{"formula": "La2CuRhO6", "sg": "R-3", "xc": "r2SCAN+rVV10", "frozen-geometry energy gain of ferromagnetic over antiparallel order [meV per magnetic atom]": 27.7, "Δ(E_↑↓ − E_↑↑) per 1% increase in cell volume [meV per magnetic atom]": 0.35, "relative volume excess of the ferromagnetic state over the antiparallel spin state [%]": 0.05, "FM/AFM ratio of local magnetic moment magnitudes": 1.21}
{"formula": "trigonal LiAgCr2O4", "sg": "P-3m1", "xc": "r2SCAN+U", "frozen-geometry energy gain of ferromagnetic over antiparallel order [meV per magnetic atom]": -29.3, "Δ(E_↑↓ − E_↑↑) per 1% increase in cell volume [meV per magnetic atom]": 3.42, "relative volume excess of the ferromagnetic state over the antiparallel spin state [%]": 0.87, "FM/AFM ratio of local magnetic moment magnitudes": 1.02, "relative reduction in E_FM − E_AFM at ΔV/V = +1% [%]": 11.7, "AFM stabilization energy relative to FM order at identical geometry [meV per magnetic atom]": 29}
{"formula": "Fe2Co2Ga", "sg": "R-3m", "xc": "r²SCAN", "frozen-geometry energy gain of ferromagnetic over antiparallel order [meV per magnetic atom]": 169.0, "Δ(E_↑↓ − E_↑↑) per 1% increase in cell volume [meV per magnetic atom]": -1.91, "relative volume excess of the ferromagnetic state over the antiparallel spin state [%]": -1.24, "FM/AFM ratio of local magnetic moment magnitudes": 1.00}
{"formula": "rhombohedral LiAgV2Cl6", "sg": "R3", "xc": "r2SCAN+U", "frozen-geometry energy gain of ferromagnetic over antiparallel order [meV per magnetic atom]": -7.0, "Δ(E_↑↓ − E_↑↑) per 1% increase in cell volume [meV per magnetic atom]": 0.88, "relative volume excess of the ferromagnetic state over the antiparallel spin state [%]": 0.35, "FM/AFM ratio of local magnetic moment magnitudes": 1.01, "absolute value of the change in E(↑↓) − E(↑↑) for a volume expansion of 1% [meV per magnetic atom]": 0.88, "absolute volumetric strain at which the two magnetic states would have equal energy [%]": 5.9}
{"formula": "rhombohedral CoFe2SnO6", "sg": "R3", "xc": "r2SCAN+U", "frozen-geometry energy gain of ferromagnetic over antiparallel order [meV per magnetic atom]": -123.7, "Δ(E_↑↓ − E_↑↑) per 1% increase in cell volume [meV per magnetic atom]": 3.91, "relative volume excess of the ferromagnetic state over the antiparallel spin state [%]": 0.87, "FM/AFM ratio of local magnetic moment magnitudes": 1.02}
{"formula": "Na2ZnCoO4", "sg": "Pc", "xc": "r²SCAN", "frozen-geometry energy gain of ferromagnetic over antiparallel order [meV per magnetic atom]": -23.6, "Δ(E_↑↓ − E_↑↑) per 1% increase in cell volume [meV per magnetic atom]": -0.05, "relative volume excess of the ferromagnetic state over the antiparallel spin state [%]": -0.01, "FM/AFM ratio of local magnetic moment magnitudes": 1.02}
{"formula": "rutile FeF2", "sg": "P42/mnm", "xc": "r2SCAN+U", "frozen-geometry energy gain of ferromagnetic over antiparallel order [meV per magnetic atom]": -19.4, "Δ(E_↑↓ − E_↑↑) per 1% increase in cell volume [meV per magnetic atom]": 0.82, "relative volume excess of the ferromagnetic state over the antiparallel spin state [%]": 0.33, "FM/AFM ratio of local magnetic moment magnitudes": 1.00, "relative reduction in E_FM − E_AFM at ΔV/V = +1% [%]": 4.2, "AFM stabilization energy relative to FM order at identical geometry [meV per magnetic atom]": 19}
{"formula": "MnP-type FeS", "xc": "r2SCAN+rVV10", "frozen-geometry energy gain of ferromagnetic over antiparallel order [meV per magnetic atom]": -238.1, "Δ(E_↑↓ − E_↑↑) per 1% increase in cell volume [meV per magnetic atom]": 9.61, "FM/AFM ratio of local magnetic moment magnitudes": 1.07, "relative reduction in E_FM − E_AFM at ΔV/V = +1% [%]": 4.0, "AFM stabilization energy relative to FM order at identical geometry [meV per magnetic atom]": 238}